First-principles data

Calculations on the (100) surface of Cs2PtF4Cl2 [I4/mmm] (13.9 Å film) with HSE12 yield a calculated smallest direct gap of 4.170 eV.
With HISS+SOC, we obtain for a (0001) slab of rubidium molybdenum selenide (RbMo₃Se₃) [No. 176] (8.9 Å thick) a calculated smallest direct gap of 0.666 eV.
With hybrid DFT (HSE06), we obtain for Sr₂ZnPBi (010) [No. 11] (4.5 Å thick) a calculated smallest direct gap of 1.662 eV.
Calculations on a (010) slab of barium lead selenide (BaPb₄Se₅) [No. 71] (12.4 Å thick) with hybrid DFT (HSE06) yield a calculated smallest direct gap of 1.697 eV.
Calculations on the (010) surface of In4AlN5 [Cm] (5.1 Å film) with hybrid DFT (HSE06) yield a calculated smallest direct gap of 1.430 eV.
With HISS, we obtain for K₆AsBi [No. 187] a calculated smallest direct gap of 0.768 eV.
With hybrid DFT (HSE06), we obtain for HgZnSSe (110) [No. 17] (12.2 Å thick) a calculated smallest direct gap of 1.903 eV.
Calculations on KCaBrI₂ (010) [No. 11] (9.1 Å thick) with MVS yield a calculated smallest direct gap of 5.058 eV.
Calculations on SrRhO₆I (112̄0) [No. 149] (10.4 Å thick) with hybrid DFT (HSE06) yield a calculated smallest direct gap of 2.518 eV.
Calculations on a (110) slab of RbBaHgBi intermetallic [No. 216] (5.9 Å thick) with DFT (r2SCAN) yield a calculated smallest direct gap of 1.205 eV.
Calculations on layered LiRhO₂ with DFT (LDA) yield a calculated smallest direct gap of 1.298 eV.
With hybrid DFT (HSE06), we obtain for a (100) slab of strontium bismuth oxide (Sr₄Bi₂O) [No. 107] (5.0 Å thick) a calculated smallest direct gap of 0.924 eV.
With sX-LDA, we obtain for the (11-20) surface of LiBaBi [P63/mmc] (12.4 Å film) a calculated smallest direct gap of 0.381 eV.
With DFT (PBEsol), we obtain for a (110) slab of cesium potassium iridium hydride (Cs₂KIrH₆) [No. 225] (12.4 Å thick) a calculated smallest direct gap of 1.974 eV.
Calculations on the (010) surface of Cs2Li3Br5 [C2/m] (6.5 Å film) with SOGGA yield a calculated smallest direct gap of 3.891 eV.
Calculations on a (010) slab of lead tin sulfide (Pb₃Sn₂S₅) [No. 12] (8.2 Å thick) with hybrid DFT (HSE06) yield a calculated smallest direct gap of 1.645 eV.